First-principles data

[PET-OMat-S (machine-learned potential)] BiSb (space group #123) (remark: without LO-TO splitting): ω_max(Γ) = 64 cm⁻¹
[LAK] YScAlN3 (space group #156): conduction-band effective mass = 0.34 m₀